Simulation summary

Compound; Space group; System; Method; Remark; Result
Sc3AlO; Cmmm, #65; -; HSE06 hybrid DFT; -; volume 17.0 Å³ per atom
In5NP2As2; R3m, #160; pressurized to 1 GPa; GGA-PBEsol; without LO-TO splitting; highest zone-center phonon frequency 500 cm⁻¹